ωB97M-V/SMD//B3LYP-D4 with no outer waters gives aqueous-phase [Hf(C2O4)(OH)(H2O)4]+ (pentagonal bipyramidal, singlet, ligand bound by 2 carboxyl O; ligand, in any protonation state: oxalate) a highest occupied MO energy of -10.213 eV, an E_LUMO (possibly a diffuse state) of 0.453 eV, a continuum solvation free energy ΔG_solv of -539.7 kJ mol⁻¹ and a total dipole moment (COM origin) of 29.33 D.
ωB97M-V/SMD//B3LYP-D4 with no outer waters gives [Fe(C2O4)2(H2O)2]²⁻(aq) (octahedral, quintet, ligand bound by 4 carboxyl O; ligand, in any protonation state: oxalate) a highest occupied MO energy of -7.894 eV, an E_LUMO (possibly a diffuse state) of 0.768 eV, a continuum solvation free energy ΔG_solv of -886.4 kJ mol⁻¹ and a total dipole moment (COM origin) of 19.27 D.
ωB97M-V/SMD//B3LYP-D4 with no outer waters predicts that aqueous [V(C6H4O2)(H2O)4]⁺ (octahedral, triplet, ligand bound by 2 phenolic O; ligand, in any protonation state: catecholate) has a highest occupied MO energy of -7.772 eV, an E_LUMO (possibly a diffuse state) of -0.124 eV, a continuum solvation free energy ΔG_solv of -372.7 kJ mol⁻¹ and a total dipole moment (COM origin) of 16.99 D.
ωB97M-V/SMD//B3LYP-D4 with no outer waters gives [Sn(C2O4)(OH)]- in aqueous media (distorted trigonal pyramidal, singlet, ligand bound by 2 carboxyl O; ligand, in any protonation state: oxalate) a highest occupied MO energy of -9.289 eV, an E_LUMO (possibly a diffuse state) of 0.807 eV, a continuum solvation free energy ΔG_solv of -283.3 kJ mol⁻¹ and a total dipole moment (COM origin) of 15.52 D.